{"formula": "Si-I", "case": "pair made of substitutional N and substitutional Zn (NSi–ZnSi), charge 0, spin 1/2, about Cs symmetry, nucleus: Si with 4 Si at 2.36 to 2.38 Å, 2.36 Å from the atom with the most spin, mean of 2 alike", "xc": "PBEsol on HSE06 geometries", "remark": "the isotropic part lacks core polarization", "isotropic ²⁹Si hyperfine coupling a [MHz]": -10.2, "axial ²⁹Si hyperfine coupling b (A∥ = a + 2b) [MHz]": -4.54}